{"compound": "single Rh adatom on a pseudomorphic Rh monolayer on Ir(111)", "method": "transition-state theory on r²SCAN+rVV10", "remark": "not checked against measurements; the program warned about an electronic state; functionals disagree on its spin; the added element's arrangement is assumed; only a scale, as the barrier is under 3 kT", "adatom hop rate per path along the easy diffusion direction at 400 °C [s⁻¹]": 1.3e+11}
{"compound": "a single Ru adatom on Ni(100)", "method": "transition-state theory on RPBE", "remark": "the same calculation in r2SCAN+rVV10 missed its lab check on barriers", "adatom hop rate per path along the easy diffusion direction at 25 °C [s⁻¹]": 0.014, "adatom hop rate per path along the easy diffusion direction at 100 °C [s⁻¹]": 10, "adatom hop rate per path along the easy diffusion direction at 250 °C [s⁻¹]": 20000, "adatom hop rate per path along the easy diffusion direction at 400 °C [s⁻¹]": 1.3e+06}